DFT-PBEsol run on NaPF6 (space group No. 225), (001) face, film 3.9 angstroms in thickness finished: mean NN distance = 1.706 Å, separation of the film's two opposite outermost atomic planes = 3.203 Å, shortest nearest-neighbor distance = 1.601 Å
DFT-PBE run on SrNi2As2 (space group No. 139), (101) face, film 11.6 angstroms in thickness finished: mean NN distance = 2.492 Å, separation of the film's two opposite outermost atomic planes = 10.75 Å, shortest nearest-neighbor distance = 2.294 Å
DFT (LDA) run on InGaAlAs3 (space group No. 156), (11-20) face, film 8.1 angstroms in thickness finished: mean NN distance = 2.452 Å, separation of the film's two opposite outermost atomic planes = 6.997 Å, shortest nearest-neighbor distance = 2.412 Å
DFT-PBEsol run on cubic SrF2 (space group No. 225), (111) face, film 13.3 angstroms in thickness finished: mean NN distance = 2.483 Å, separation of the film's two opposite outermost atomic planes = 11.60 Å, shortest nearest-neighbor distance = 2.475 Å